DFT results

Q: What does DFT (r2SCAN) give for Cd$_{2}$Pb$_{2}$SSe$_{3}$ in Pm, no. 6?
A: The average volume per atom is 25 Å³ per atom.

Task: estimate the r²SCAN+rVV10 result for In$_{2}$LaO$_{6}$Sc in R$\bar{3}$, no. 148 (-0.8% [11$\bar{2}$0] uniaxial strain).
Answer: elastic strain energy 0.547 meV per atom and σ$_{uniaxial}$ (tensile > 0) -1.454 GPa

Task: estimate the optB88-vdW result for N$_{2}$SnY in R$\bar{3}$m, no. 166.
Answer: E$_{form}$ -0.7 eV per atom

Q: What does WC give for AlCu$_{2}$ScSe$_{4}$ in I$\bar{4}$2m, no. 121?
A: The theoretical band gap is 1.1 eV.

Task: estimate the DD-r²SCANH result for CsF$_{6}$RbSn$_{2}$ in Pm, no. 6 (fixed CsRbGe$_{2}$F$_{6}$ cell).
Answer: theoretical band gap 4.4 eV

Task: estimate the r²SCAN+D3(BJ) result for BrCl$_{2}$Tl in Cm, no. 8 (remark: doubtful).
Answer: orientationally averaged effective hole mass (harmonic average) 2.995 m₀

Task: estimate the DFT (PBEsol) result for ClH$_{2}$Tl$_{3}$ in Immm, no. 71 (1.5 GPa).
Answer: average volume per atom 20 Å³ per atom

Q: What does DFT (r2SCAN) give for AgSe$_{2}$Y in P$\bar{4}$2$_{1}$m, no. 113?
A: The electron effective mass is 0.39 m₀.

Q: What does SOGGA give for MgW4AlC2 in P-6m2?
A: The E$_{form}$ is 0.1 eV per atom.

Q: What does AM05 give for Li7O2Cl3 in I4/mmm?
A: The theoretical band gap is 5.0 eV.

Task: estimate the TM result for NiAsS in Pmn21.
Answer: density of states N(E) averaged over approximately E$_{F}$ ± 0.2 eV 0.601 states/eV per atom

Q: What does hybrid DFT (HSE06) give for Ag$_{3}$AuPt$_{2}$ in P4/mmm, no. 123 (3 GPa) (remark: without LO-TO splitting)?
A: The ω$_{max}$(Γ) is 185 1/cm.

Q: What does DFT (PBEsol) give for Cd$_{2}$PbSe$_{2}$Te$_{2}$Zn in Cm, no. 8?
A: The average distance from Cd to its 4 nearest neighbors is 2.769 Å and the average distance from Zn to its 4 nearest neighbors is 2.518 Å.

Q: What does HSEsol give for CaCoLa$_{2}$Ni in Pm, no. 6 (remark: doubtful: this method may have relaxed the cell to another structure than the given one)?
A: The formation energy referenced to the Cmmm phases of CaLa$_{2}$Ni$_{2}$ and CaLa$_{2}$Co$_{2}$ is 14.81 meV per atom.

Task: estimate the r²SCAN+D3(BJ) result for Al$_{2}$GaInO$_{6}$ in R3m, no. 160.
Answer: average volume per atom 10 Å³ per atom

Task: estimate the DFT (PBEsol) result for FeMnRu$_{4}$Zr$_{2}$ in I4/mmm, no. 139.
Answer: second-order elastic constant C$_{13}$ 163.3 GPa, second-order elastic constant C$_{33}$ 308.6 GPa, second-order elastic constant C$_{44}$ 110.8 GPa, highest spin moment of any atom 3.302 μ_B, Poisson's ratio (Voigt–Reuss–Hill average) 0.301 and v$_{L}$ (polycrystal) 5.869 km s⁻¹

Task: estimate the DFT (PBEsol) result for Al$_{3}$InS$_{6}$ in R3, no. 146 (fixed Sc$_{3}$InS$_{6}$ cell) (remark: doubtful).
Answer: average high-frequency dielectric constant 8.502 and zero-frequency electronic refractive index (directional average) 2.916

Task: estimate the DFT (PBEsol) result for Ag$_{5}$Pt in P4/mmm, no. 123.
Answer: (ρλ)_c 12.28 10⁻¹⁶ Ω m² and total energy with respect to the P$\bar{6}$2m structure -6.03 meV per atom

Task: estimate the DFT (r2SCAN) result for ZnGa2Se2Te2 in P1.
Answer: orientationally averaged effective hole mass (harmonic average) 0.296 m₀ and maximum zone-centre vibrational frequency of the computational cell 236.9 1/cm

Task: estimate the DFT-LDA result for Cu$_{4}$Te$_{4}$Ti in I$\bar{4}$2m, no. 121 (+0.75% [110] uniaxial strain).
Answer: elastic strain energy 0.337 meV per atom and σ$_{uniaxial}$ (tensile > 0) 0.631 GPa

Task: estimate the MACE-MPA-0 (machine-learned potential) result for AgPtZr in I4mm, no. 107.
Answer: shear modulus (VRH average) 58.69 GPa, VRH Young's modulus 154.9 GPa, second-order elastic constant C$_{11}$ 182.0 GPa, second-order elastic constant C$_{12}$ 135.5 GPa, second-order elastic constant C$_{13}$ 98.96 GPa and second-order elastic constant C$_{33}$ 261.3 GPa

Q: What does r²SCAN+rVV10 give for HfO$_{3}$Zn in R$\bar{3}$, no. 148?
A: The E$_{form}$ is -2.9 eV per atom.

Task: estimate the DFT (r2SCAN) result for Co$_{2}$Fe$_{3}$ in C2/m, no. 12 (remark: without LO-TO splitting).
Answer: ω$_{max}$(Γ) 302 1/cm

Task: estimate the hybrid DFT (HSE06) result for AlAs$_{2}$In$_{2}$N in P3m1, no. 156 (remark: doubtful: it includes the strain energy of another functional's geometry).
Answer: E$_{form}$ -0.1 eV per atom